Computed values

crystal  case  functional  remark  core-level O 1s binding energy (from the vacuum level of the adsorbate-free surface, calibrated to one measured line) [eV]  core-level O 1s binding-energy shift (relative to the substrate's own line) [eV]
α-cristobalite SiO2 (101) with silanol number α_OH = 4.9 nm⁻² (single silanols)  surface O atom (bonded to H, and to C of the adsorbate; accepting an H bond from O, donating an H bond to O; 1.0 Å above the adsorbate-free surface's top heavy atom) beside reacted HCHO (turned into CH3O2 (with OH from the slab, on Si)), 0.61 nm⁻² coverage  PBEsol ΔSCF on r²SCAN+rVV10 geometries  its lab check passed, but had no case like this; other products may be lower  538.73  0.79